Calculated properties

PET-OMat-S (machine-learned potential) predicts that orthorhombic Ni3S (space group Cmcm) ((001) plane strained biaxially by +1.5%) has a lowest optical phonon frequency at Γ (imaginary shown as negative) of 90.97 cm^-1. DFT-PBEsol gives rhombohedral Pb4MgS5 (space group R-3m) (constrained to the Pb4CdS5 lattice) a lowest optical phonon frequency at Γ (imaginary shown as negative) of 33.69 cm^-1. DFT-HSE06 gives monoclinic CoAl7 (space group P2/m) a lowest optical phonon frequency at Γ (imaginary shown as negative) of 67.09 cm^-1. DFT-PBEsol predicts that orthorhombic Sc3As2S (space group Immm) (at p = 15 GPa) has a lowest optical phonon frequency at Γ (imaginary shown as negative) of 109.4 cm^-1. DFT-r2SCAN predicts that Mg5Pd (space group P-62m) has a lowest optical phonon frequency at Γ (imaginary shown as negative) of 90.87 cm^-1. DFT-PBEsol predicts that cubic Mg6HfO8 (space group Fm-3m) has a lowest optical phonon frequency at Γ (imaginary shown as negative) of 148.2 cm^-1, a mean electronic dielectric constant ε∞ of 3.409, a n_avg (long-wavelength limit, mean over directions) of 1.846 and an extraordinary minus ordinary refractive index of 0.000. CHGNet 0.3.0 (machine-learned potential) gives cubic TiRh2In (space group Fm-3m) a lowest optical phonon frequency at Γ (imaginary shown as negative) of 79.15 cm^-1. DFT-r2SCAN predicts that tetragonal Sr4PBiO (space group I4mm) has a lowest optical phonon frequency at Γ (imaginary shown as negative) of 57.67 cm^-1, a mean electronic dielectric constant ε∞ of 7.166, a direction-averaged lattice contribution to the thermal conductivity at room temperature of 1.389 W/m-K, a basal-plane (⊥ c) lattice thermal conductivity at room temperature of 1.537 W/m-K, a c-axis lattice thermal conductivity at room temperature of 1.092 W/m-K and an isotropic average of the lattice thermal conductivity tensor at room temperature in the absence of isotopic disorder of 1.391 W/m-K. DFT-PBEsol predicts that tetragonal HfGaS (space group P4/nmm) has a lowest optical phonon frequency at Γ (imaginary shown as negative) of 89.34 cm^-1, a ρph(300 K) in the ab plane of 16.13 uOhm cm, a c-axis ρe-ph at room temperature of 172.3 uOhm cm, an electron-phonon coupling strength λ of 0.455 and an electron MFP at room temperature of 7.661 nm. EAM (force field) gives TiCu3 (space group Pmmn) (-1.5% uniaxial strain along [100], other dimensions held) a lowest optical phonon frequency at Γ (imaginary shown as negative) of 78.56 cm^-1. DFT-r2SCAN gives rhombohedral In3Al2P2Sb3 (space group R3m) (constrained to the In3Al2As2Sb3 lattice) a lowest optical phonon frequency at Γ (imaginary shown as negative) of 29.41 cm^-1. DFT-HSE06 gives MnGaAl2 (space group I4/mmm) (remark: doubtful) a lowest optical phonon frequency at Γ (imaginary shown as negative) of 136.0 cm^-1. PET-OMAD-S (machine-learned potential) gives orthorhombic Rh5Mg (space group Cmmm) a lowest optical phonon frequency at Γ (imaginary shown as negative) of 142.5 cm^-1. PET-MAD-S 1.6+D3(BJ) (machine-learned potential) gives tetragonal Rb2CdF2Cl2 (space group I4/mmm) a lowest optical phonon frequency at Γ (imaginary shown as negative) of 57.49 cm^-1. DFT-PBEsol gives gamma-molybdenum monocarbide ((0001) plane strained biaxially by +2%) a lowest optical phonon frequency at Γ (imaginary shown as negative) of 529.5 cm^-1. GAM gives rhombohedral Pb4SnS4Se (space group R-3m) ((0001) plane strained biaxially by -2%) a lowest optical phonon frequency at Γ (imaginary shown as negative) of -67.53 cm^-1.